Calculated properties

| formula | space group | system | method | result |
|---|---|---|---|---|
| ScAgAlSn | Pmmm | - | r2SCAN | theoretical band gap E_g 0.00 eV |
| MgPbSSe | R-3m | - | AM05 | theoretical min. direct gap 1.099 eV |
| Al₆Eu₂CaGe₆ | P-31m | -1.5% biaxial strain in the (0001) plane | PBEsol | lattice strain perpendicular to the (0001) planes 1.073 % |
| Rh₂MnTa | P4/mmm | - | PBEsol | C13 198.5 GPa; C33 305.3 GPa; C44 118.9 GPa; largest local spin magnetic moment μ_spin 3.486 μ_B; Poisson's ratio ν_H in the Hill approximation 0.336; aggregate compressional wave velocity V_P 5.126 km s⁻¹ |
| Y5Ti3Sb8 | R-3m | - | r2SCAN | heat of formation -0.97 eV per atom |
| Sb₂STe₂ | Cm | at 1.5 GPa | r2SCAN+D3(BJ) | theoretical min. direct gap 0.500 eV |
| Nb₂TaSe₆H₃ | Cc | - | rVV10 | G_H 30.68 GPa; VRH Young's modulus 77.09 GPa; highest zone-center phonon frequency of the computed cell 1216 cm-1; energy measured from that of the Cm ordering with an unlike-pair fraction of 67% 0.000 meV/atom; Poisson's ratio ν_H in the Hill approximation 0.257 |
| In₃Rh₄Mg | Cmmm | - | PBEsol | cell volume per atom 15.8 Å3/atom |
| Sr3Ga2As4 | C2/m | +0.5% uniaxial strain along [010] | BEEF-vdW | density of electronic states g(E) within roughly 0.2 eV on either side of the Fermi level 0.079 states/eV per atom |
| NaCu3S2 | R-3m | - | optB88-vdW | heat of formation -0.41 eV per atom |
| Al7PSb6 | I-4m2 | - | PET-OMat-S (machine-learned potential) | bulk modulus B 52 GPa |
| BiIn₂Au | R3m | on the lattice of AgIn2Bi | r2SCAN | mean nearest-neighbor separation 2.913 angstrom; average distance from the Au site to its 7 nearest neighbors 2.902 angstrom |
| SnGe2SiTe8 | P-4 | - | PBEsol | photon energy at which the absorption coefficient reaches 10 μm⁻¹ 1.115 eV; optical reflectance for 589 nm light 38.28 %; 589 nm refractive index 3.469; extinction coefficient k at 589 nm 1.585; 193 nm refractive index 1.453; extinction coefficient k at 193 nm 1.944 |
| MnNi3Se2S2 | Cmm2 | on the lattice of CoNi3Se2S2 | r2SCAN | density of electronic states g(E) within roughly 0.2 eV on either side of the Fermi level 0.532 states/eV per atom |
| ReMoS₄ | P-6m2 | at 1.5 GPa | SCAN | magnetization M 0.12 μB per atom |
| Y3RuPb3Ge2 | P-62m | - | r2SCAN | heat of formation -0.51 eV per atom |